With HSE06@PBE, we obtain for Sn3GeO8 (Cmmm) a calculated E<sub>g</sub> of 2.3 eV. With mBJ, we obtain for Nb<sub>2</sub>ScLaO<sub>8</sub> (I-4, tetragonal) a harmonic average of the effective mass of holes over crystal directions of 2.019 m_e. Calculations on Hf3N4 (I-43d) with PBEsol yield a static dielectric constant κ of 15. Experiment gives Hf3N4 (amorphous) a static permittivity of 30 (film, grown by atomic layer deposition). With PBEsol, we obtain for Nb<sub>2</sub>Hf<sub>3</sub> (P3m1, trigonal) a volume per atom of 20 Å³ per atom. With PBEsol, we obtain for CuBiO2 (P4mm) a crystallographic density D<sub>x</sub> of 9.047 g/cc, a mean nearest-neighbour distance of 2.105 angstrom, a lattice parameter along the a axis of 4.025 angstrom, a lattice parameter c of 3.451 angstrom and a mean bond length between the Cu site and its 4 nearest neighbours of 2.036 angstrom. Calculations on AlGaN<sub>2</sub> (P3m1, trigonal) (biaxial ε<sub>∥</sub> = +1%, (0001) plane) with PBE yield a harmonic average of the effective mass of holes over crystal directions of 3.065 m_e. With PBE0, we obtain for rock-salt SnTe (Fm-3m, cubic) (under 1.5 GPa) (remark: doubtful: the run may have ended in a false, metastable or unconverged electronic or spin state) a calculated minimum direct band gap of 0.640 eV. Experiment gives SnTe (Fm-3m) at ambient pressure a band gap of 0.3 eV (0 K). With PBEsol, we obtain for Zr (Fm-3m, cubic) a D(E) averaged from about 0.2 eV below to about 0.2 eV above E<sub>F</sub> of 1.416 states/eV per atom, a Fermi-surface average of v<sub>F</sub> of 5.135 10⁵ m/s, a Drude ħω_p (rms average over x, y and z) of 6.885 eV and a directionally averaged resistivity–mean free path product of 5.706 10⁻¹⁶ Ω m².